DFT results

SiGe (75% Ge)/Si, coherently strained to (110)-oriented Si / HSE06 + spin-orbit coupling / conduction-band offset (second layer minus the first layer): -0.117 eV / valence-band offset (first layer minus the second layer): 0.812 eV / theoretical bandgap of the first layer: 0.428 eV / theoretical bandgap of the second layer: 1.12 eV
ZnCdSe (43.75% Zn)/Zn0.1875Cd0.0625Mg0.75Se, coherently strained to (001)-oriented InP / HSE06 + spin-orbit coupling / conduction-band offset (second layer minus the first layer): 0.777 eV / valence-band offset (first layer minus the second layer): 0.598 eV / theoretical bandgap of the first layer: 1.68 eV / theoretical bandgap of the second layer: 3.06 eV